{"compound": "tetragonal Au5AgSi", "space_group": "P4/mmm, no. 123", "method": "r²SCAN", "bulk elastic modulus [GPa]": 136}
{"compound": "orthorhombic Al4Tb", "space_group": "Imma, no. 74", "method": "r²SCAN", "bulk elastic modulus [GPa]": 83}
{"compound": "tetragonal Ir9FeTi2", "space_group": "P4/mmm, no. 123", "method": "r²SCAN", "bulk elastic modulus [GPa]": 316}
{"compound": "Ta2CSe2", "space_group": "R-3m", "method": "r2SCAN+rVV10", "bulk elastic modulus [GPa]": 69}
{"compound": "triclinic C21H28Cl6O3", "space_group": "P1, no. 1", "method": "r2SCAN+rVV10", "bulk elastic modulus [GPa]": 12}
{"compound": "Ag2MnF8", "space_group": "C2/m", "method": "r2SCAN+U", "bulk elastic modulus [GPa]": 48}
{"compound": "tetragonal Al3Cu2Ru", "space_group": "P4/mmm, no. 123", "method": "r²SCAN", "bulk elastic modulus [GPa]": 159}
{"compound": "Ti2Ni2Ir2ZnAl", "space_group": "P-4m2", "method": "r²SCAN", "bulk elastic modulus [GPa]": 210}
{"compound": "rhombohedral GdOF", "method": "r²SCAN", "bulk elastic modulus [GPa]": 140}
{"compound": "Rh3Zn2Si2", "space_group": "R-3m", "method": "r²SCAN", "bulk elastic modulus [GPa]": 178}
{"compound": "cubic SnIrV", "space_group": "F-43m, no. 216", "method": "r²SCAN", "bulk elastic modulus [GPa]": 180}
{"compound": "orthorhombic Li4Si2H", "space_group": "Cmmm, no. 65", "method": "r²SCAN", "bulk elastic modulus [GPa]": 43}
{"compound": "monoclinic Sc4SiAsSe2", "space_group": "P2/m, no. 10", "method": "r²SCAN", "bulk elastic modulus [GPa]": 85}
{"compound": "cubic Mg2ScLa", "space_group": "Fm-3m, no. 225", "method": "r²SCAN", "bulk elastic modulus [GPa]": 41}
{"compound": "tetragonal Mg5Sr4Ba", "space_group": "P4/mmm, no. 123", "method": "r²SCAN", "bulk elastic modulus [GPa]": 20}
{"compound": "orthorhombic La4O4SeS2", "space_group": "Amm2, no. 38", "method": "r²SCAN", "bulk elastic modulus [GPa]": 84}
{"compound": "ScNi2B4", "space_group": "Immm", "method": "r²SCAN", "bulk elastic modulus [GPa]": 222}
{"compound": "Sr2LaIn2Sb4", "space_group": "C2/m", "method": "r2SCAN+rVV10", "bulk elastic modulus [GPa]": 34}
{"compound": "NiRh4", "space_group": "I4/m", "method": "r²SCAN", "bulk elastic modulus [GPa]": 259}
{"compound": "orthorhombic Ga3PtRh", "space_group": "Immm, no. 71", "method": "r²SCAN", "bulk elastic modulus [GPa]": 155}
{"compound": "LiGeNbO5", "space_group": "Pnma", "method": "r²SCAN", "bulk elastic modulus [GPa]": 105}
{"compound": "C18H14N2O4", "space_group": "P-1", "method": "r2SCAN+rVV10", "bulk elastic modulus [GPa]": 19}
{"compound": "tetragonal In8ZnMg2", "space_group": "P4/mmm, no. 123", "method": "r²SCAN", "bulk elastic modulus [GPa]": 45}
{"compound": "CrNi12Al3", "space_group": "P4/mmm", "method": "r²SCAN", "bulk elastic modulus [GPa]": 201}
{"compound": "orthorhombic NiPrGe3", "space_group": "Cmmm, no. 65", "method": "r²SCAN", "bulk elastic modulus [GPa]": 101}
{"compound": "tetragonal Pd9CrMg2", "space_group": "P4/mmm, no. 123", "method": "r²SCAN", "bulk elastic modulus [GPa]": 151}
{"compound": "Sn3TeSeS", "space_group": "P21/m", "method": "r2SCAN+rVV10", "bulk elastic modulus [GPa]": 29}
{"compound": "monoclinic MoK2O2S2", "space_group": "C2/c, no. 15", "method": "r2SCAN+rVV10", "bulk elastic modulus [GPa]": 22}
{"compound": "ZrRhIn5", "space_group": "P4/mmm", "method": "r²SCAN", "bulk elastic modulus [GPa]": 94}
{"compound": "rhombohedral ZrP2Se6", "space_group": "R3, no. 146", "method": "r2SCAN+rVV10", "bulk elastic modulus [GPa]": 18}
{"compound": "epsilon-HfH2", "space_group": "I4/mmm, no. 139", "method": "r²SCAN", "bulk elastic modulus [GPa]": 154}
{"compound": "orthorhombic AgRu5Y6", "space_group": "Immm, no. 71", "method": "r²SCAN", "bulk elastic modulus [GPa]": 110}